Calculated properties

K2TeO3 (Cc) by PBEsol -> lowest optical phonon frequency at Γ (imaginary shown as negative) 52.25 1/cm, average electronic part of the relative permittivity 3.012, direction-averaged n(0) 1.736
AuIrS2 (R-3m) by PBEsol -> computed bandgap 0.95 eV
ReNi5 (P-62m) by OFR2 -> computed bandgap 0.00 eV
Ge2STe (R3m) by r2SCAN0 -> computed min. direct gap 1.553 eV
Hg2SeS (C2/m) by HSE06 -> CBM effective mass 0.32 m_0
intermetallic FeRu2In (R-3m) by r2SCAN -> magnetic moment per atom 0.00 Bohr magnetons per atom
Ru2W3CN4 (P3m1), in the unit cell of Ti2W3CN4 by HSE06 -> mean density of states in a window of roughly ±0.2 eV centred on EF 0.257 states/eV per atom
Sr4SbAs (Cmcm) by HSE06 -> E_f -0.96 eV atom⁻¹